Task: estimate the RPBE result for the (100) surface of orthorhombic TiVSi2 [Immm] (d_slab = 3.4 Å).
Answer: calculated bandgap 0.0 eV

Task: estimate the r2SCAN+D3(BJ) result for the (0001) surface of 4H-elemental silver [P63/mmc] (d_slab = 16.4 Å) (remark: doubtful).
Answer: work function φ 4.4 eV
Experimentally, Ag (Fm-3m) has a work function of 4.26 eV (pure bulk).

Task: estimate the DFT-LDA result for O substituting for N in Mg2SnSiN4 [I-4] (1 in 16).
Answer: unit-cell edge length a 4.660 Å, c-axis lattice parameter 8.862 Å, mean nearest-neighbor distance dNN of the dopant site 1.707 Å and volume change per atom 0.772 %

Task: estimate the DFT (PBE) result for the (0001) surface of α-quartz germanium oxide [P3221] (d_slab = 7.7 Å).
Answer: mean nearest-neighbour distance 1.784 Å, separation of the film's two opposite outermost atomic planes 5.628 Å and minimum nearest-neighbour distance 1.757 Å

Task: estimate the PBEsol+D3(BJ) result for P_Te (site 3 of 5) in monoclinic As2Sb2SeTe5 [Cm] (1 out of 15) (remark: doubtful).
Answer: net magnetic moment of the simulation cell (spin only) 0.028 μ_B and maximum site-projected spin moment 0.002 μ_B

Q: What does SevenNet-0 (machine-learned potential) give for Ge2Sb2Se2Te3 [Cm]?
A: The heat of formation is -0.1 eV atom⁻¹.

Task: estimate the PET-OMAD-S (machine-learned potential) result for orthorhombic CdZn3S2Te2 [Cmm2].
Answer: arithmetic mean of the Voigt and Reuss shear moduli 22.79 GPa and Hill-averaged Young's modulus 60.28 GPa

Q: What does DFT (PBEsol) give for V_O (q = 0) (site 7 of 7) in triclinic CaFeP2O7 [P-1] (supercell size: 44 atoms)?
A: The net magnetic moment of the simulation cell (spin only) is 16 μ_B and the maximum site-projected spin moment is 3.401 μ_B.

Task: estimate the MS2 result for the (0001) surface of 4H-germanium (d_slab = 6.7 Å, hydrogen termination).
Answer: E_vac − E_CBM 4.0 eV

Q: What does DFT (PBEsol) give for the (110) surface of tetragonal RhPtAl2 [P4/mmm] (d_slab = 4.4 Å)?
A: The electronic density of states near the Fermi level (within about 0.2 eV) is 0.520 states/eV per atom.

Task: estimate the MACE-MPA-0 (machine-learned potential) result for the (100) surface of Fe3PtNi2 [C2/m] (7.7 Å film).
Answer: surface energy 2.3 J m⁻²

Q: What does PET-OMAD-S (machine-learned potential) give for As_Si (next to 1 Mo, 5 Si and 4 W) in orthorhombic W2MoSi6 [Fmmm] (1 out of 18)?
A: The substitution energy is 1.1 eV.